Simulation summary

Compound	Case	Functional	PKA displacement at t = 79.27 fs [Å]	PKA displacement at t = 120.41 fs [Å]	PKA displacement at t = 180.41 fs [Å]	PKA displacement at t = 262.91 fs [Å]	PKA displacement at t = 397.91 fs [Å]	PKA displacement at t = 592.91 fs [Å]
Sb2Te3	recoiling Te atom, tetradymite structure, bonded to 3 Sb, 140-atom cell at 0 K, at r2SCAN+rVV10's lattice, kicked about 3° off [10-10], 64° from pointing at a bonded neighbour, on a line that passes 1.8 Å from the Sb atom 4.9 Å ahead, one trajectory after a recoil of 8.29 eV	r2SCAN molecular dynamics	2.39	2.97	3.41	3.74	3.94	3.63